{"formula": "TiReS2Se2", "sg": "P-6m2", "case": "under biaxial strain of -2.25% in the (0001) plane, other dimensions fixed", "xc": "LAK", "remark": "doubtful", "total magnetic moment per atom [μB per atom]": 0.17}
{"formula": "MgZnO2", "sg": "P3m1", "case": "ordered, space group P3m1, 17% unlike pairs", "xc": "r²SCAN", "cell volume per atom [Å³ per atom]": 11.8}
{"formula": "SrSbFeMnO6", "sg": "R3", "xc": "PET-OMat-S (machine-learned potential)", "compression modulus [GPa]": 116}
{"formula": "SrCaNi4As4", "sg": "C2/m", "case": "+1% uniaxial strain along [100]", "xc": "GGA-PBE", "computed bandgap energy [eV]": 0.00}
{"formula": "Ba3Mn2O8 (barium hypomanganate)", "sg": "R-3m", "case": "+1.5% [0001] uniaxial strain", "xc": "WC", "maximum local spin moment [μB]": 1.548}
{"formula": "Y2HfNbO7", "sg": "Cm", "xc": "r²SCAN", "ΔHf [eV per atom]": -3.45}
{"formula": "ScIn2Al2N5", "sg": "C2/m", "xc": "LDA", "computed bandgap energy [eV]": 1.99}
{"formula": "NaLiNb2O6", "sg": "R3", "case": "+1.5% biaxial strain in the (0001) plane, other dimensions held", "xc": "GGA-PBE", "remark": "doubtful: the k-points may have missed a band edge, or a crossing of bands", "effective mass of electrons [m_e]": 1.44}